First-principles data

compound, space group, case, theory, result, lab value
trigonal Sc₃Hf₆Ir₆PdPt₂Bi₃Sb₆, P3m1, -, r2SCAN, mass density 12.11 g/cm³; energy above the convex hull of competing phases 14 meV atom⁻¹; cohesive energy per atom 5.85 eV per atom, -
rhombohedral BiNOF₆, R3, -, r2SCAN+rVV10, mass density 4.80 g/cm³; energy above the convex hull of competing phases -16 meV atom⁻¹; cohesive energy per atom 3.29 eV per atom, -
tetragonal Sr₄TiTa₃O₁₂, P4/mmm, -, r2SCAN, mass density 7.31 g/cm³; energy above the convex hull of competing phases 38 meV atom⁻¹; cohesive energy per atom 6.72 eV per atom; electronic density of states at the Fermi level N(EF) 0.23 per eV per atom, -
Ba2HgGe, Fm-3m, -, r2SCAN+rVV10, mass density 6.80 g/cm³; cohesive energy per atom 2.97 eV per atom; electronic density of states at the Fermi level N(EF) 0.047 per eV per atom, -
phenakite-type Be₂GeO₄, -, -, r2SCAN, mass density 3.89 g/cm³; energy above the convex hull of competing phases -14 meV atom⁻¹; cohesive energy per atom 5.76 eV per atom, density = 3.868 g/cm³ (R-3)
tetragonal NaBa₄Y₂B₈O₁₈Cl₃, P4₂nm, -, r2SCAN, mass density 3.79 g/cm³; cohesive energy per atom 6.32 eV per atom, -
hexagonal Zr₂NbC₃, P6₃/mmc, -, PBEsol, mass density 7.14 g/cm³; energy above the convex hull of competing phases 36 meV atom⁻¹; electronic density of states at the Fermi level N(EF) 0.48 per eV per atom, -
Li2Cu, Fmmm, -, r2SCAN, mass density 2.72 g/cm³; energy above the convex hull of competing phases 5 meV atom⁻¹; cohesive energy per atom 2.37 eV per atom; electronic density of states at the Fermi level N(EF) 0.36 per eV per atom, -
Cu5Ge5Si2, P-3m1, no spin, r2SCAN, mass density 5.96 g/cm³; cohesive energy per atom 4.00 eV per atom; electronic density of states at the Fermi level N(EF) 0.167 per eV per atom, -
orthorhombic ZnBe₃Se₄, Pmn2₁, -, r2SCAN+rVV10, mass density 4.63 g/cm³; energy above the convex hull of competing phases 16 meV atom⁻¹; cohesive energy per atom 3.92 eV per atom, -
rhombohedral Tl₂CaTe₂, R-3m, -, rev-vdW-DF2, mass density 6.73 g/cm³; energy above the convex hull of competing phases 36 meV atom⁻¹, -
cubic ZnMo₂O₄, F-43m, spin-restricted, r2SCAN+U, mass density 6.82 g/cm³, -
Hf4Al4C7, P-3m1, -, r2SCAN, mass density 8.37 g/cm³; energy above the convex hull of competing phases 20 meV atom⁻¹; cohesive energy per atom 6.89 eV per atom; electronic density of states at the Fermi level N(EF) 0.13 per eV per atom, -
Mo8Ir, P-31m, no spin, r2SCAN, mass density 11.43 g/cm³; cohesive energy per atom 5.75 eV per atom; electronic density of states at the Fermi level N(EF) 0.77 per eV per atom, -
L12 LiAl₃, -, -, r2SCAN, mass density 2.29 g/cm³; energy above the convex hull of competing phases 10 meV atom⁻¹; cohesive energy per atom 3.18 eV per atom; electronic density of states at the Fermi level N(EF) 0.30 per eV per atom, -
orthorhombic molybdenum(VI) oxide (MoO₃), Ima2, -, r2SCAN+U, mass density 4.32 g/cm³, "MoO3 (orthorhombic, Pnma): density = 4.71 g/cm³"